| crystal | case | method | remark | initial-state contribution to the O 1s binding energy shift from the average over O atoms in the defect-free film [eV] | O 1s binding energy shift in the initial-state approximation, relative to the same atom without the defect [eV] |
|---|---|---|---|---|---|
| low-density non-crystalline InGaZnO4 (mass density 5.24 g/cm³) | O atom (bonded to 1 In and 2 Ga; to 1 In, 2 Ga and 1 Zn without the defect; 3.97 Å from the defect) at an O vacancy holding one H (charge +1; as H on metal; the missing O was bonded to 2 In and 2 Zn; nearest metals In at 2.0 Å, Zn at 2.2 Å, In at 2.2 Å, Zn at 2.3 Å and Ga at 3.4 Å) | r2SCAN meta-GGA | not checked against measurements; a learned potential made the glass; without the cell's charged background, about 0.2 eV higher per unit of positive charge; with the core hole its sign may differ | 0.29 | -0.01 |
| amorphous In-Ga-Zn-O (In:Ga:Zn = 10:1:1) | O atom (bonded to 3 In and 1 Ga; 3.32 Å from the defect) at interstitial H (charge -1; as H on metal; nearest metals In at 1.8 Å, In at 2.7 Å, In at 2.7 Å, In at 3.1 Å and In at 3.1 Å) | r2SCAN meta-GGA | not checked against measurements; a learned potential made the glass; usually not the lowest form at this charge; without the cell's charged background, about 0.2 eV higher per unit of positive charge; with the core hole its sign may differ | 0.09 | -0.08 |
| amorphous In-Ga-Zn-O (In:Ga:Zn = 2:1:2) | O atom (bonded to 1 In, 2 Ga and 1 Zn; to 2 Ga and 1 Zn without the defect; 3.50 Å from the defect) at an O vacancy (charge 0; the missing O was bonded to 1 In, 1 Ga and 1 Zn; nearest metals Zn at 1.7 Å, In at 1.8 Å, Ga at 2.4 Å, Zn at 2.9 Å and In at 3.2 Å) | r2SCAN meta-GGA | not checked against measurements; a learned potential made the glass; with the core hole its sign may differ | 0.49 | 0.38 |
| amorphous In-Zn oxide (In:Zn = 1:3) | O atom (bonded to 3 In and 1 Zn; 2.27 Å from the defect) at interstitial H (charge +1; as a hydroxyl; nearest metals Zn at 2.4 Å, Zn at 2.4 Å, Zn at 2.4 Å, In at 2.5 Å and In at 2.7 Å) | r2SCAN meta-GGA | not checked against measurements; a learned potential made the glass; without the cell's charged background, about 0.2 eV higher per unit of positive charge; with the core hole its sign may differ | -0.25 | 0.06 |
| amorphous InZnO_x (In/Zn = 1/1) | O atom (bonded to 3 In and 1 Zn; 3.41 Å from the defect) at an O vacancy (charge +2; the missing O was bonded to 4 In; nearest metals In at 1.8 Å, In at 2.3 Å, In at 2.7 Å, In at 2.7 Å and In at 3.4 Å) | r2SCAN meta-GGA | not checked against measurements; a learned potential made the glass; the structure isn't a minimum in HSE06; includes a lasting rearrangement of the glass; without the cell's charged background, about 0.2 eV higher per unit of positive charge; with the core hole its sign may differ | -0.12 | -0.05 |
| amorphous In-Ga-Zn-O (In:Ga:Zn = 4:2:3) | O atom (neighbours Ga at 1.87 Å (which has 4 O), Ga at 1.90 Å (4 O), Zn at 2.10 Å (4 O), In at 2.38 Å (5 O); 2.35 Å from the defect) at interstitial H (charge -1; as H on metal; nearest metals In at 1.9 Å, In at 1.9 Å, Ga at 2.8 Å, Ga at 2.9 Å and In at 3.2 Å) | r2SCAN meta-GGA | not checked against measurements; a learned potential made the glass; usually not the lowest form at this charge; without the cell's charged background, about 0.2 eV higher per unit of positive charge; with the core hole its sign may differ | 0.17 | -0.52 |
| amorphous In-Ga-Zn-O (In:Ga:Zn = 2:1:1) | O atom (bonded to 2 In and 2 Zn; 2.88 Å from the defect) at an O vacancy (charge +2; the missing O was bonded to 2 In and 1 Zn; nearest metals In at 2.2 Å, Zn at 2.4 Å, In at 2.4 Å, In at 3.1 Å and Zn at 3.2 Å) | r2SCAN meta-GGA | not checked against measurements; a learned potential made the glass; without the cell's charged background, about 0.2 eV higher per unit of positive charge; with the core hole its sign may differ | -0.07 | 0.14 |
| amorphous InZnO_x (In/Zn = 1/2) | O atom (bonded to 3 In and 1 Zn; 3.21 Å from the defect) at an O vacancy holding two H (charge 0; as two H on metals; the missing O was bonded to 4 In; nearest metals In at 2.3 Å, In at 2.6 Å, In at 2.6 Å, In at 2.8 Å and Zn at 3.0 Å) | r2SCAN meta-GGA | not checked against measurements; a learned potential made the glass; with the core hole its sign may differ | 0.08 | 0.14 |
| amorphous In-Ga-Zn-O (In:Ga:Zn = 1:1:2) | O atom (bonded to 1 In and 2 Ga; 3.20 Å from the defect) at an O vacancy (charge 0; the missing O was bonded to 1 In, 1 Ga and 2 Zn; nearest metals Zn at 1.8 Å, Ga at 2.1 Å, In at 2.5 Å, Zn at 2.6 Å and Zn at 2.9 Å) | r2SCAN meta-GGA | not checked against measurements; a learned potential made the glass; with the core hole its sign may differ | 0.33 | -0.46 |
| amorphous In-Ga-Zn-O (In:Ga:Zn = 3:1:2) | O atom (bonded to 1 In, 1 Ga and 1 Zn; 3.42 Å from the defect) at an O vacancy holding two H (charge +2; as one H on metal and a hydroxyl; the missing O was bonded to 2 In and 1 Ga; nearest metals In at 2.1 Å, In at 2.4 Å, Ga at 2.4 Å, Ga at 3.2 Å and Zn at 3.5 Å) | r2SCAN meta-GGA | not checked against measurements; a learned potential made the glass; without the cell's charged background, about 0.2 eV higher per unit of positive charge; with the core hole its sign may differ | -0.26 | -0.02 |
| amorphous In-Ga-Zn-O (In:Ga:Zn = 1:3:2) | O atom (bonded to 1 Ga and 3 Zn; 3.93 Å from the defect) at interstitial H (charge -1; as H on metal; nearest metals Ga at 1.5 Å, Zn at 2.6 Å, Ga at 3.0 Å, Ga at 3.0 Å and Ga at 3.1 Å) | r2SCAN meta-GGA | not checked against measurements; a learned potential made the glass; usually not the lowest form at this charge; without the cell's charged background, about 0.2 eV higher per unit of positive charge; with the core hole its sign may differ | 0.49 | -0.09 |
| amorphous In-Ga-Zn-O (In:Ga:Zn = 1:1:4) | O atom (bonded to 1 In, 2 Ga and 1 Zn; 2.76 Å from the defect) at an O vacancy (charge 0; the missing O was bonded to 1 Ga and 3 Zn; nearest metals Zn at 1.5 Å, Ga at 1.6 Å, Zn at 2.2 Å, Zn at 2.6 Å and Zn at 2.8 Å) | r2SCAN meta-GGA | not checked against measurements; a learned potential made the glass; includes a lasting rearrangement of the glass; with the core hole its sign may differ | 0.38 | 0.11 |
| amorphous In-Ga-Zn oxide (In:Ga:Zn = 1:3:6) | O atom (bonded to 1 Ga and 3 Zn; 2.85 Å from the defect) at an O vacancy (charge 0; the missing O was bonded to 2 Ga and 2 Zn; nearest metals Ga at 1.4 Å, Ga at 1.6 Å, Zn at 2.1 Å, Zn at 2.5 Å and Zn at 3.3 Å) | r2SCAN meta-GGA | not checked against measurements; a learned potential made the glass; with the core hole its sign may differ | 0.14 | -0.03 |